DFT results

With HSE06 on r²SCAN geometries, we obtain for an O atom (bonded to 2 Ga and 1 Zn; 2.86 Å from the defect) at an O vacancy with one H 2.4 Å away (charge -1; as H on metal; the missing O was bonded to 1 Ga and 2 Zn; the metals nearest to the vacant site are Zn at 1.5 Å, Ga at 1.6 Å, Zn at 1.6 Å, Zn at 3.5 Å and Ga at 3.6 Å) in amorphous InGaZnO4 of low density (5.24 g/cm³) (remark: such values missed their lab check; a learned potential made the glass; metals trap two of the electrons, and in HSE06 such forms are almost never as stable as charge +1) an oxygen-17 quadrupolar coupling C_Q of 5.18 MHz.